DFT results

## Ta(NtBu)(NEt2)3 adsorbed on Ge(100)-(2×1), with one H on each dimer atom, coverage 0.39 per nm², intact
r2SCAN+rVV10 results
closest-contact distance between adsorbate Ta and surface H atoms not bonded to each other: 3.58 Å
largest Δr(Ta–N) upon adsorption: -0.033 Å
largest Δr(C–H) upon adsorption: -0.010 Å